[r²SCAN] ScMnPt6(112) surface in P4/mmm, tetragonal: E_surf = 1.83 J/m^2
[HSE06+D3] ThHOCl in R-3m, rhombohedral: computed Eg = 5.19 eV
[r2SCAN+U] Cu32Cd15CrO64 in C2, monoclinic: E_form = -0.86 eV atom⁻¹
[r²SCAN] Ni2Se in P4/nmm: magnetic moment per atom = 0.00 Bohr magnetons per atom